Simulation summary

When a free-standing (110) film of 6 cation layers cut from rutile (P42/mnm) GeO2 (2×1 cell, bare, doped with 2 Sc for Ge and 1 O vacancy per 36 Å² cell, dopants in the middle layers) is calculated with r2SCAN+rVV10 (remark: not checked against measurements), the solution energy (taking up bixbyite Sc2O3 and giving off rutile GeO2) is 1.617 eV per Sc and the size of the change in the vacuum-level discontinuity caused by doping is 0.71 eV.
We ran PBEsol on r2SCAN+rVV10 geometries on a free-standing (001) slab of polar orthorhombic (Pca21) ZrO2 with 6 cation layers (polar axis along c, 1×2 supercell (53 Å²) with 2 OH⁻ adsorbed on the positive surface and 2 H⁺ on the negative surface, 2 Sc substituting for Zr and 1 oxygen vacancy, dopants in the outermost cation layer of the negative polar surface) (remark: not checked against measurements) and found that its solution energy of Sc taking up bixbyite Sc2O3 and giving off monoclinic ZrO2 is -0.192 eV per Sc.
When an isolated GaN(10-10) slab of 6 cation planes built from the P6_3mc wurtzite phase (2×1 lateral cell (33 Å²), no adsorbates, 1 substitutional Sc at Ga sites, dopants in the subsurface cation layer) is calculated with PBEsol on r2SCAN+rVV10 geometries (remark: not checked against measurements), the solution energy (taking up rock-salt ScN and giving off wurtzite GaN) is 1.047 eV per Sc and the change in vacuum-level offset upon doping (face nearer the dopants minus far face) is -0.20 eV.
When an isolated AlN(10-10) slab of 6 cation planes built from the P6_3mc wurtzite phase (bare 3×2 supercell of 92 Å² with 1 Sc substituting for Al, dopants in the surface cation layer) is calculated with LDA on r2SCAN+rVV10 geometries (remark: not checked against measurements), the solution energy (taking up rock-salt ScN and giving off wurtzite AlN) is 0.244 eV per Sc and the change in vacuum-level offset upon doping (face nearer the dopants minus far face) is -0.54 eV.